According to DFT-r2SCAN, an O atom (neighbours Ga at 1.85 Å (which has 4 O), In at 2.16 Å (6 O), In at 2.24 Å (6 O), Zn at 2.30 Å (4 O); 2.74 Å from the defect) at interstitial H (charge 0; as H on metal; nearest metals Zn at 1.8 Å, In at 2.7 Å, In at 3.0 Å, Zn at 3.4 Å and Zn at 3.5 Å) in low-density amorphous structure of InGaZnO4 at 5.24 grams per cubic centimetre (remark: a learned potential made the glass; this form is never the stable one in HSE06) has a site-projected s spin magnetisation (PAW sphere) of 0.002 electrons and a p-electron spin moment of the atom within its PAW sphere of 0.059 electrons.